Calculated properties

According to r²SCAN+rVV10 with HSE06 band edges, a Fm$\bar{3}$m Li$_{2}$Te(111)/P4$_{2}$/mnm SnO$_{2}$(100) heterostructure, coincidence cell 2 has a hole barrier from Li$_{2}$Te into SnO$_{2}$ of 2.90 eV and an electron barrier from SnO$_{2}$ into Li$_{2}$Te of 2.97 eV.
At the r²SCAN+rVV10 with HSE06 band edges level, a Pna2$_{1}$ ZnSiN$_{2}$(100)/I4$_{1}$/amd GdVO$_{4}$(110) heterostructure (remark: 4f levels left out) shows a hole barrier from ZnSiN$_{2}$ into GdVO$_{4}$ of 0.874 eV and an electron barrier from GdVO$_{4}$ into ZnSiN$_{2}$ of 1.29 eV.
According to r²SCAN+rVV10 with HSE06 band edges, a R3m GeTe(11$\bar{2}$0)/P6$_{3}$/m Si$_{3}$N$_{4}$(11$\bar{2}$0) heterostructure has a hole barrier from GeTe into Si$_{3}$N$_{4}$ of 3.04 eV and an electron barrier from Si$_{3}$N$_{4}$ into GeTe of -2.04 eV.
At the r²SCAN+rVV10 with HSE06 band edges level, a F$\bar{4}$3m ZnSe(110)/R$\bar{3}$m SrZrN$_{2}$(10$\bar{1}$4) heterostructure shows a hole barrier from ZnSe into SrZrN$_{2}$ of -0.329 eV and an electron barrier from SrZrN$_{2}$ into ZnSe of 0.865 eV.
At the r²SCAN+rVV10 with HSE06 band edges level, R-3m Ba3Nb2O8(01-12) on Pm-3m SrTiO3(100) shows a hole barrier from Ba$_{3}$Nb$_{2}$O$_{8}$ into SrTiO$_{3}$ of -0.369 eV and an electron barrier from SrTiO$_{3}$ into Ba$_{3}$Nb$_{2}$O$_{8}$ of 2.49 eV.
At the r²SCAN+rVV10 with HSE06 band edges level, a Pbam PbZrO$_{3}$(100)/Fd$\bar{3}$m Ge(100) heterostructure, coincidence cell 3 shows a hole barrier from PbZrO$_{3}$ into Ge of -2.11 eV and an electron barrier from Ge into PbZrO$_{3}$ of 0.754 eV.
According to r²SCAN+rVV10 with HSE06 band edges, an I4/mcm KInTe$_{2}$(110)/R$\bar{3}$m Tl$_{2}$O(0001) heterostructure has a hole barrier from KInTe$_{2}$ into Tl$_{2}$O of 0.807 eV and an electron barrier from Tl$_{2}$O into KInTe$_{2}$ of 1.45 eV.
At the r²SCAN+rVV10 with HSE06 band edges level, a F$\bar{4}$3m InAs(110)/F$\bar{4}$3m TiPtGe(110) heterostructure, coincidence cell 2 shows a hole barrier from InAs into TiPtGe of -0.275 eV and an electron barrier from TiPtGe into InAs of -1.49 eV.